Simulation summary

MoPt7 (I4/mmm), neutral molybdenum vacancy defect (VMo), 40-atom cell, Pt-rich by r²SCAN -> defect formation energy -0.30 eV
CuHf2Bi3 (P-4m2), neutral Bi interstitial, 24-atom cell, from the pure elements by optB88-vdW (remark: doubtful: it includes the strain energy of another functional's geometry) -> defect formation energy 1.52 eV
Ti2Ni3Cu (P-3m1), neutral Cu vacancy, 36-atom cell, from the pure elements by PET-OMat-S (machine-learned potential) -> defect formation energy 1.77 eV
In3Ga5Se6S2 (P3m1), neutral gallium vacancy defect (VGa) (site 5 of 5), 48-atom cell, from the pure elements by r²SCAN+rVV10 (remark: doubtful: it includes the strain energy of another functional's geometry) -> defect formation energy 3.04 eV